Computed values

crystal; symmetry; system; theory; remark; result
bare (100)-oriented silicon surface with asymmetric dimers in a primitive (2×2) pattern; -; "As atom (in AsH2; bonded to 2 H, and to Si of the surface) of reacted AsH3 (split into AsH2 (on Si) and H (on Si)), adsorbate coverage of 0.85 per nm²"; r2SCAN on r2SCAN+rVV10 geometries; other products may be lower; "ground-state partial charge on As from Bader analysis 0.15 e; Q_Bader of As (final state, incl. core-hole charge) 0.02 e; core-hole-induced increase in the adsorbate's Bader electron count (overestimates CT) 0.57"
bixbyite diindium trioxide; Ia-3; Na substitutional on In (NaIn), charge -1, spin 1/2, on the In site with 6 O at a mean 2.18 Å, about C1 symmetry, nucleus: In with 6 O at 2.08 to 2.40 Å, 2.4 Å from the atom with the most spin; r2SCAN on HSE06 geometries; "this charge is never the stable one; the isotropic part lacks core polarization"; "¹¹⁵In isotropic hyperfine constant -225 MHz; b(¹¹⁵In) (A∥ = a + 2b) 2.44 MHz"
gas-phase dissociative ionization e⁻ + triaz → (CH3)2CHNN + NiPr⁺ (rearranged) + 2 e⁻; -; parent molecule: the neutral radical of the 1,3-diisopropyltriazenido ligand; PBE0-D3(BJ)//ωB97X-D3(BJ); not checked against measurements; thermodynamic threshold (T = 0 K) 8.19 eV
a-InGaZnO4; -; "O atom (of a hydroxyl; neighbours Zn at 1.97 Å (which has 4 O), Zn at 2.05 Å (5 O); H at 0.965 Å; 0.96 Å from the defect) at interstitial H (charge -1; as a hydroxyl; nearest metals Zn at 2.3 Å, Zn at 2.5 Å, Ga at 2.6 Å, Zn at 2.6 Å and Ga at 2.7 Å)"; LAK ΔSCF on r2SCAN geometries; "a learned potential made the glass; metals trap two of the electrons, and in HSE06 such forms are almost never as stable as charge +1; without the cell's charged background, about 0.2 eV higher per unit of positive charge"; O 1s core-level shift (CLS) from the mean O binding energy in the pristine film 0.46 eV
NiSrSi3; I4mm; r²SCAN geometry; PBEsol + Boltzmann transport with a constant mean free path; the same calculation in r2SCAN missed its lab check; "295 K ordinary Hall coeff. (low field, B along a, − for electrons, + for holes) 0.790 ×10⁻¹⁰ m³/C; weak-field ordinary Hall constant at 295 K for a c-axis field (positive if hole-like) 2.60 ×10⁻¹⁰ m³/C; direction-averaged ordinary low-field Hall coefficient RH at 295 K (negative for electrons) 1.39 ×10⁻¹⁰ m³/C"
an isolated pair of neutral Ca and Ti atoms; -; lowest electronic state found, spin-unrestricted; scalar-relativistic r2SCAN; spin-contaminated, so the true ground state's may differ; "number of unpaired electrons (nα − nβ) at r = 0.9 Å 0.00; number of unpaired electrons (nα − nβ) at r = 2.2 Å 4; number of unpaired electrons (nα − nβ) at r = 2.4 Å 4"
theta-Al2O3; C2/m; vacancy of Al, charge 0, spin 3/2, on the Al site with 4 O at a mean 1.77 Å, about C2 symmetry; HSE; the ground state is unsure; "spin population summed over all Al atoms -0.04 electrons; spin population summed over all O atoms 3.04 electrons"
CH2C(CH)OH(ads) → CH2C(CH)O(ads) + H(ads) on the Pt(111) surface; -; -; rev-vdW-DF2; -; "O-H bond length in the transition state (breaking bond) 1.42 Å; absolute value of the transition-state imaginary frequency, frozen slab 802 cm^-1; Q_ads^TS (Bader, net) 0.00 e; ZPE correction to the forward barrier -0.18 eV"
β-trisilicon tetranitride; -; Tc substitutional on Si (TcSi), in the q = -1 charge state; r²SCAN; "such values missed their lab check; the frozen core may make Si's shifts 10 to 20% too large"; "Si 2p EB(defective) − EB(pristine) in the initial-state picture for an atom 2.8 Å from the defect centre -0.56 eV; average initial-state Si 2p core-level shift (CLS, binding-energy scale) from pristine bulk for 2 atoms in the shell 3.0 Å from the defect center, lower in value of the shell's 2 environments -0.92 eV; silicon 2p initial-state chemical shift in binding energy, referenced to the perfect lattice and averaged over the 2 atoms in the higher-valued of 2 distinct sets lying 3.0 Å from the centre of the defect -0.82 eV; Si 2p EB(defective) − EB(pristine) in the initial-state picture for an atom 3.1 Å from the defect centre -0.65 eV; initial-state Si 2p BE shift vs. the perfect crystal (avg. of 2 atoms, 3.3 Å from defect center) -0.80 eV"
electron-induced loss of a singly charged hydrogen cation from gas-phase RuH(CO)3 leaving neutral Ru(CO)3 and 2 free electrons; -; -; CCSD(T)//ωB97X-D3(BJ); not checked against measurements; thermodynamic threshold (T = 0 K) 16.14 eV
V_O defect in the vicinity of the polar-face 4H-SiC/nitrided SiO2 interface; -; in a-SiO2 at a distance of 3.0 Å from interface 1, where the 4H-SiC (0001) Si face meets nitrided SiO2, position coordinated to 2 Si; HSE; one site in one model; "total spin magnetization in charge state +2 0.00 μ_B; minimum Si–Si distance across the vacancy (q = +2) 3.75 Å"
HfO2/N-incorporated SiO2 on (001) silicon; -; "Si atom (bonded to 4 O at 1.58 to 1.65 Å; 2.9 Å into the amorphous SiO2 from the SiO2/HfO2 interface nearest the channel's lower face) in a stack"; PBEsol ΔSCF on HSE06 geometries; "atoms' shifts narrowly missed their lab check; one small model of the interface; the frozen core made Si's shifts 12% too large in test molecules; includes this model's interface dipole"; "Si 2p core-level shift with respect to the mean binding energy in the silicon interior 3.86 eV; initial-state (IS) term of the Si 2p core-level shift (CLS) with the mean line inside the Si taken as zero 1.88 eV; total minus initial-state Si 2p core-level shift (both relative to the mean line inside the Si) 1.98 eV"
two-atom system of uncharged Ca and Tc in free space; -; lowest-energy state found, separate α and β spatial orbitals; scalar-relativistic r2SCAN; -; "expectation value of S² at a separation of 2 Å 3.96; expectation value of S² at a separation of 2.2 Å 4.11"
rupture of the Si–N linkage of Si(NH2)2(OH)–NH2 (a molecular model of silicon nitride) by HF and H3O⁺ acting together in water; -; 1 M pre-complexed etchant, +3 explicit H2O, associative route, alternative to the lowest route found; LC-ωPBE-D3(BJ)/SMD//B3LYP-D4; "this method missed its lab check; ωB97M-V's Si-N barriers are far below those from measured etch rates"; free energy of activation ΔG_act (25 °C, max. rise from reactants or any prior minimum) 61.4 kJ/mol
Ta2O5 (amorphous); -; reaction Ta-O + H2 → Ta-H + H-O of one molecule with one Ta-O bond, at a typical Ta–O–Ta linkage of 167°, breaking bond 2.02 Å, target Ta bonded to 6 O, leaving O to 2 Ta; r2SCAN+rVV10; "this method missed its lab check on reaction energies; a learned potential made the glass; other bonds change too; the search is unsure in glasses with a metal; reducing the cations instead may be far more favourable; the attacked bond doesn't fully break"; "reaction free energy (25 °C, 1 bar of each gas) 1.77 eV; reaction free energy (400 °C, 1 bar of each gas) 2.27 eV; reaction free energy (900 °C, 1 bar of each gas) 2.94 eV"
scandium trialuminide; Pm-3m; Zn substitutional on Al (ZnAl); r²SCAN; not checked against measurements; "formation energy above that of the most favorable Zn site, at the Al-rich extreme where the formation energy of a native defect falls to zero 0.00 eV; formation energy above that of the most favorable Zn site, at the Sc-rich extreme where the formation energy of a native defect falls to zero 0.00 eV; formation energy relative to the most stable Zn site, at the midpoint of the chemical potential range 0.00 eV"
gas-phase reaction GaBr3(py) → GaBr3 + pyridine; -; py: pyridine; ωB97M(2)//PBE0-D3(BJ); this method missed its lab check; reaction enthalpy for bond cleavage at 298 K 140.2 kJ/mol
an isolated pair of neutral Li and N atoms; -; lowest electronic state found, relative to the separate atoms; scalar-relativistic LDA; not checked against measurements; "pair interaction energy at an interatomic distance of 0.6 Å 33.65 eV; pair interaction energy at an interatomic distance of 0.7 Å 21.02 eV; pair interaction energy at an interatomic distance of 0.8 Å 13.75 eV; pair interaction energy at an interatomic distance of 0.9 Å 9.007 eV; pair interaction energy at an interatomic distance of 1 Å 5.735 eV; pair interaction energy at an interatomic distance of 1.1 Å 3.506 eV"
cluster of 5 Bi atoms on Ru(0001) precovered with 0.25 ML of O at hcp sites in a (2×2) pattern; -; best structure from the search, no reaction with the substrate; r2SCAN+rVV10; "this method missed its lab check; a larger cell may hold a lower, longer shape; the slab's magnetism may be an artefact"; "binding energy per atom relative to isolated adatoms (positive = bound) -0.24 eV; energy to remove one atom from the cluster as an isolated adatom -0.44 eV; energy released per atom on forming the adsorbed cluster from free gas-phase atoms (positive if exothermic) 3.48 eV; splitting energy into 3-atom + 2-atom adsorbed clusters -0.87 eV"
ferroelectric orthorhombic (Pca2_1) ZrO2(111) sandwiched between short-circuited V-terminated VN(111) electrodes; -; monodomain film of 6 cation layers, rocksalt VN electrodes strained to the film lattice, sharp interfaces, P relative to cubic fluorite; r2SCAN+rVV10; "this method missed its lab check; the electrode is strained by up to 6.5%; an electrode reconstructed; includes any change in the interface's bonding"; "change in the interfacial barrier EC − EF on ferroelectric switching (P away from minus toward the electrode) -0.31 eV; ΔφBn on switching P from pointing toward the electrode to pointing away from it, scaled to the thick-film limit -0.27 eV; effective screening length of the electrodes -0.038 Å"
aqueous-phase rupture of the Ge–O linkage in Ge(OH)3-OSi(OH)3, a cluster mimicking the oxide on SiGe, by the OH⁻ anion; -; microsolvated by 3 extra waters, 1 mol/L etchant, associative route; ωB97M-V/C-PCM//B3LYP-D4; "this method missed its lab check; the change with temperature is unreliable"; log10 k (Eyring, per bond, k in s⁻¹, 80 °C, 1 M etchant) 8.3
ZrSi2; Cmcm; (110) surface, outer planes as cut: Si/Si/Zr/Zr at depths of 0.0/0.7/1.2/2.0 Å, axes: 3.7 × 14.8 × 3.7 Å; RPBE//rev-vdW-DF2; not checked against measurements; γ_surf 2.05 J m⁻²
bare, unpassivated (001) surface of the C54 polymorph of TiSi2; -; "F atom (bonded to Ti of the surface; one of 2 alike) of reacted NF3 (split into N (on Si and Ti), F (on Si) and 2 × F (on Ti)), adsorbate coverage of 0.64 per nm²"; RPBE ΔSCF on r2SCAN+rVV10 geometries; "its lab check passed, but had no case like this; the thin slab distorts; the surface is metastable, as it has a lower form; other products may be lower"; binding energy of the F 1s photoemission line (zero at the Fermi level, calibrated using one measured line) 683.65 eV
Cd-doped GaAs (F-43m, 3.4×10²⁰ cm⁻³, 1.56% of Ga sites substituted); -; periodically repeated neutral dopants, lattice constants fixed at the undoped r2SCAN values, no SOC; LAK on r2SCAN geometries; the same calculation in HSE06 missed its lab check; "rigid-band blue shift of the absorption edge of the undoped host at the same hole density 0.281 eV; rigid-band optical mass of the undoped host at the same hole density 0.410 mₑ; unscreened Drude plasma frequency of the pure host with equivalent rigid-band hole doping 1.07 eV"
two-atom system of uncharged Si and Bi in free space; -; lowest state found, referenced to the free atoms; scalar-relativistic CCSD(T); "not checked against measurements; lacks spin-orbit coupling, which matters here"; "pair interaction energy at an interatomic distance of 1 Å 146.0 eV; pair interaction energy at an interatomic distance of 1.1 Å 95.21 eV; pair interaction energy at an interatomic distance of 1.2 Å 63.16 eV; pair interaction energy at an interatomic distance of 1.3 Å 42.13 eV; pair interaction energy at an interatomic distance of 1.4 Å 27.86 eV; pair interaction energy at an interatomic distance of 1.5 Å 17.97 eV"
gas-phase reaction Te(NHtBu)2 → Te(NHtBu) + NHtBu; -; -; ωB97M(2)//PBE0-D3(BJ); not checked against measurements; reaction enthalpy for bond cleavage at 298 K 214.6 kJ/mol
Zn-doped monoclinic ZrO2 (P21/c) with Zn on 9.38% of cation sites and charge-compensating vacancies on 4.69% of O sites; -; fully relaxed, single Zr29Zn3O61 SQS; HSE06 on r2SCAN+rVV10 geometries; not checked against measurements; energy relative to the polar o-phase (Pca2_1) -59.1 meV per formula unit
one W atom on free-standing monolayer 1H-MoTe2 with one Mo vacancy; -; -; rev-vdW-DF2 on r2SCAN+rVV10 geometries; the same calculation in r2SCAN+rVV10 missed its lab check; "adsorption energy at the most stable site, relative to the isolated atom (positive = bound) 11.98 eV; saddle-point energy for permeation relative to the free atom -4.18 eV; energy of the lowest-energy site referenced to the adatom on the pristine sheet -10.23 eV; ΔETS for passing through the sheet (ref. adatom on pristine sheet) -2.42 eV"
nitrided SiO2 on Si0.75Ge0.25(110) strained to Si; -; "Si atom (bonded to 4 O at 1.59 to 1.62 Å; 6.0 Å into the amorphous SiO2 from the interface) in a stack"; PBEsol ΔSCF on HSE06 geometries; "atoms' shifts narrowly missed their lab check; one small model of the interface; the frozen core made Si's shifts 12% too large in test molecules; includes this model's interface dipole"; "Si 2p binding energy shift relative to the average inside the Si0.75Ge0.25 layer 3.60 eV; initial-state Si 2p binding-energy shift with respect to the average line position in the Si0.75Ge0.25 interior 1.22 eV; core-hole screening contribution to the Si 2p shift with respect to the average line in the interior of the Si0.75Ge0.25 2.38 eV"
interstitial Al in borosilicate glass at 4 B : 15 Si; -; charge q = 0, average of all cells; HSE06 on r2SCAN geometries; "not checked against measurements; the glass is a bond-switching model; charge or spin leaves the guest in some cells; a lower path may be missing"; effective migration barrier over 10 Å, measured from the lowest site 2.23 eV
β-gallium sesquioxide; C2/m; Mn substitutional on Ga (MnGa), ground-state structure at each charge state q; r²SCAN; not checked against measurements; "acceptor ionization energy (-/0) 2.87 eV; pressure coefficient of the (0/-1) transition level relative to the valence band maximum 36 meV/GPa; pressure coefficient of the depth of the (0/-1) charge transition level below the conduction band edge 9 meV/GPa"
gaseous SnF3I; -; name: trifluoroiodotin; binary-encounter-Bethe (BEB) theory on Hartree-Fock orbitals with an ωB97M-V threshold; not checked against measurements; "maximum total electron-impact ionization cross section 9.74 Å²; electron energy at the ionization cross section maximum 83 eV"